First-principles data

orthorhombic ordered In0.5Ga0.5As [No. 38], substitutional Zn impurity at the Ga site (site 1 of 2), 1/8 substitution by GGA-PBE => energy of substitution 0.66 eV
rhombohedral Ti8C5 [No. 166], substitutional Se impurity at the C site (site 3 of 3), 1/10 substitution by SevenNet-l3i5 (machine-learned potential) => energy of substitution 0.41 eV
triclinic AlGa5As4Sb2 [No. 1], substitutional Pb impurity at the Ga site (site 3 of 5), 1/10 substitution by PET-OMat-S+D3(BJ) (machine-learned potential) => energy of substitution 1.47 eV
ordered Sb2S1.5Te1.5, substitutional Sn impurity at the Sb site (site 2 of 2) in a sheet, 1/8 substitution by PET-OMat-S+D3(BJ) (machine-learned potential) => energy of substitution -0.36 eV
monoclinic Pt3ZrSi4 [No. 6], substitutional Ge impurity at the Si site (site 3 of 4), 1/16 substitution by r²SCAN => energy of substitution 0.15 eV
ScAlSe3 [P3m1], Cd substituting for Al, 1 in 7 by rev-vdW-DF2 (remark: doubtful) => energy of substitution 1.01 eV
Al4P2AsSb [P-42m], Se substituting for P, 1 in 8 by GGA-PBE => energy of substitution 0.33 eV
WReO6 [P4/mmm], Nb substituting for Re, 1 in 4 by GGA-PBE (remark: doubtful: it includes the strain energy of another functional's geometry) => energy of substitution -2.27 eV